Calculated properties

With rev-vdW-DF2, we obtain for an adatom of nitrogen on the CoSi(100) surface terminated by a mixed cobalt–silicon layer (the most weakly bound atom of an adsorbed layer of 5.1 N atoms/nm² (4 per cell), with the others left on the surface, most stable site) (remark: metastable, as a structure with two adatoms bonded lies lower) a maximal host-lattice displacement u_max produced jointly by all N atoms in the cell of 0.28 angstrom and a substrate deformation energy per supercell caused by all its N atoms of 0.89 eV.
Calculations on the reaction Zr* + 4 F* + H2(g) → Zr vacancy + ZrHF3(g) + HF(g) at a top Zr atom (originally bonded to 6 F; already out on the surface, 6.4 Å from its lattice site) on fluorinated monoclinic ZrO2(-111), with 18.0 F per nm² (in a rebuilt form of the surface, 1.33 nm² cell) with ωB97M-V//r²SCAN+rVV10 (remark: r2SCAN+rVV10 missed its lab check on which materials etch; the surface has many rebuilt forms, and lower ones may exist; the surface is metastable, as it has a lower form) yield an overall reaction energy per atom removed of 4.65 eV.
Calculations on atomic oxygen adsorbed on the Ru(10-15) surface at a cyclopentadienyl precoverage of 1.8 nm⁻² (1.69 nm² cell) with rev-vdW-DF2 yield a net charge of the adsorbed species by Bader analysis of -0.86 e, an adsorption-induced work function change of 0.11 eV and a largest harmonic frequency of the adsorbed species of 541 cm-1.
Calculations on the reaction Si(CF3COO)4* + 4 H* (on O) → Si vacancy holding 4 H + Si(CF3COO)4(g) at a top Si atom (originally bonded to 4 O) on amorphous SiO2 (1.4 free OH per nm²) (1.45 nm² cell) with ωB97M-V//r²SCAN+rVV10 (remark: not checked against measurements; a state is an ion pair, not a neutral adsorbed molecule; a state may be metastable; another Si also takes a fifth neighbour, which the equation doesn't show; crowded by its periodic images; one patch of a glass that a learned potential made; the site is in a strained three-membered ring; the surface is metastable, as it has a lower form) yield an etch product desorption energy of 2.02 eV.